First-principles data

formula, space group, case, functional, result
ordered Si0.5Ge0.5, Cm, -3% biaxial strain in the (010) plane, GFN1-xTB (tight binding), E_strain 19.60 meV atom⁻¹; avg. in-plane stress (+ = tension) -4.447 GPa
ZrRuSi, P-62m, +6.75% shear strain between [1-100] and [11-20], PET-OMAD-S (machine-learned potential), E_strain 22.57 meV atom⁻¹; stress in shear 6.919 GPa
NiAs-type NiSb, -, +0.75% biaxial strain in the (0001) plane, PET-OMat-S (machine-learned potential), E_strain 0.854 meV atom⁻¹; avg. in-plane stress (+ = tension) 1.050 GPa
SiS2, P2_1/c, +1% biaxial strain in the (100) plane, PBE+D3(BJ), E_strain 0.877 meV atom⁻¹; avg. in-plane stress (+ = tension) 0.613 GPa
GeSb2Te4, -, "isolated sheet, +1% uniaxial strain in its plane, at right angles to a shortest lattice vector", rSCAN, "E_strain 0.487 meV atom⁻¹; σ_2D (uniaxial, tensile positive) 0.813 N/m"
ordered Si0.125Ge0.875, Amm2, +1.2% shear strain between [100] and [010], PET-OMat-S (machine-learned potential), E_strain 0.386 meV atom⁻¹; stress in shear 0.411 GPa
MoSeTe, P3m1, +1.5% biaxial strain in the (0001) plane, rev-vdW-DF2, E_strain 5.264 meV atom⁻¹; avg. in-plane stress (+ = tension) 2.471 GPa
KNbO3, Pm-3m, +2.25% shear strain between [001] and [110], PBEsol, E_strain 1.896 meV atom⁻¹; stress in shear 2.127 GPa
HfFeGe, P-62m, -3% biaxial strain in the (10-10) plane, PET-MAD-S 1.6 (machine-learned potential), E_strain 26.89 meV atom⁻¹; avg. in-plane stress (+ = tension) -9.997 GPa
wurtzite MgTe, P63mc, -2% biaxial strain in the (11-20) plane, PBE, E_strain 4.265 meV atom⁻¹; avg. in-plane stress (+ = tension) -0.956 GPa
rutile SnO2, P4_2/mnm, +3% uniaxial strain along [001], r²SCAN, E_strain 10.35 meV atom⁻¹; applied uniaxial stress (σ > 0 for tension) 9.107 GPa
ordered W0.5Mo0.5SSe, P3m1, +4.5% biaxial strain in the (0001) plane, PBE+D3(BJ), E_strain 54.52 meV atom⁻¹; avg. in-plane stress (+ = tension) 9.895 GPa
YAlO3, R-3c, "+1.5% biaxial strain in the (0001) plane, other dimensions held", PW91, E_strain 7.101 meV atom⁻¹; avg. in-plane stress (+ = tension) 7.303 GPa
ordered Si0.5Ge0.25Sn0.25, Pmma, -0.8% uniaxial strain along [100], GFN1-xTB (tight binding), E_strain 0.521 meV atom⁻¹; applied uniaxial stress (σ > 0 for tension) -0.529 GPa
InSe, -, "isolated sheet, +1.6% uniaxial strain in its plane, at right angles to a shortest lattice vector, other dimensions held", PBEsol, "E_strain 1.368 meV atom⁻¹; σ_2D (uniaxial, tensile positive) 0.850 N/m"
LaCeO3, P3m1, +1.6% biaxial strain in the (0001) plane, CHGNet 0.3.0 (machine-learned potential), E_strain 4.159 meV atom⁻¹; avg. in-plane stress (+ = tension) 2.570 GPa